Calculated properties

Formula, Space group, Functional, Result, expt.
TaNi4P2, P42/mnm, r2SCAN, density 9.86 g/cm³; energy above competing phases 3 meV/atom; cohesive energy 5.34 eV/atom; states at Fermi level 0.62 per eV per atom, -
zincblende MgS, -, r2SCAN+rVV10, density 2.09 g/cm³; energy above competing phases 56 meV/atom; cohesive energy 4.08 eV/atom, "MgS (Fm-3m): cohesive energy 185 kcal/mol (298 K); MgS (cubic, Fm-3m): density 2.68 g/cm³ (298 K)"
zirconium niobium carbide Zr5NbC6, #12, r2SCAN, density 6.76 g/cm³; energy above competing phases -7 meV/atom; cohesive energy 7.67 eV/atom; states at Fermi level 0.18 per eV per atom, -
inverse perovskite La3InN, -, r2SCAN+rVV10, density 6.76 g/cm³; energy above competing phases -75 meV/atom; cohesive energy 5.09 eV/atom; states at Fermi level 0.44 per eV per atom, "density 6.821 g/cm³ (cubic, calculated from X-ray lattice parameter)"
strontium indium arsenide SrIn2As2, #194, r2SCAN+rVV10, density 5.52 g/cm³; energy above competing phases -61 meV/atom; cohesive energy 3.47 eV/atom, -
zinc beryllium selenide Zn3BeSe4, #121, r2SCAN+rVV10, density 5.16 g/cm³; energy above competing phases 9 meV/atom; cohesive energy 3.32 eV/atom, -
Ni6O7, P-1, r2SCAN+U, density 6.22 g/cm³; energy above competing phases 56 meV/atom, -
intermetallic Sr2Rh3Sn, #166, r2SCAN, density 8.10 g/cm³; energy above competing phases -5 meV/atom; cohesive energy 4.34 eV/atom; states at Fermi level 0.55 per eV per atom, -
1T-TaSe2, -, r2SCAN+rVV10, density 8.49 g/cm³; cohesive energy 5.49 eV/atom; states at Fermi level 0.53 per eV per atom, density 8.569 g/cm³ (1T)
Pr4 Se1 Te3, #221, r2SCAN+rVV10, density 6.78 g/cm³; energy above competing phases 46 meV/atom; states at Fermi level 0.53 per eV per atom, -
barium iridium oxide Ba2IrO4, #139, r2SCAN, density 8.19 g/cm³; energy above competing phases 14 meV/atom; cohesive energy 5.35 eV/atom; states at Fermi level 0.38 per eV per atom, -
Rb2AgTbCl6, Fm-3m, r2SCAN+rVV10, density 3.66 g/cm³; energy above competing phases 35 meV/atom, -